r2SCAN+rVV10 gives the Re_As defect in monoclinic As2Se3 in C2/m (on the 4i site with 6 Se neighbours at a mean 2.68 Å) a shortest Re–Se bond length, q = +2 of 2.44 Å, a displacement of Re from the lattice site in charge state +2 of 0.12 Å, a shortest Re–Se bond length, q = +1 of 2.47 Å, a displacement of Re from the lattice site in charge state +1 of 0.15 Å, a shortest Re–As bond length, q = -1 of 2.46 Å and a displacement of Re from the lattice site in charge state -1 of 0.53 Å.